| Crystal | Space group | System | Theory | Remark | Result |
|---|---|---|---|---|---|
| LaLuAl2O6 | I-42m | -1% uniaxial strain along [110] | MACE-MPA-0 (machine-learned potential) | - | strain energy 0.808 meV per atom; axial stress under uniaxial loading (tensile positive) -2.472 GPa |
| PbMgSSe | Pmm2 | - | GLLB-SC | doubtful | hole effective mass m<sub>h</sub>* harmonically averaged over directions 0.700 mₑ |
| thallium arsenic selenide | R3m, No. 160 | - | r²SCAN | - | average electron effective mass 0.34 mₑ |
| tetragonal Ruddlesden-Popper Sr<sub>3</sub>Hf<sub>2</sub>O<sub>7</sub> | - | under 3 GPa | GGA-PBEsol | - | V/N 14.2 A^3/atom |